Simulation summary

α-lithium aluminate, under biaxial strain of -0.5% in the (0001) plane by PBEsol → static dielectric constant 10.9
Y6CoNi in Pmc21 by PBE → volume 26.1 Å³/atom
3R-WS2 in R3m, -2.4% biaxial strain in the (0001) plane by GFN1-xTB (tight binding) → electron effective mass 0.66 m_e
rutile ruthenium dioxide by PBE → lowest optical phonon at the zone centre (negative if imaginary) 169.1 cm⁻¹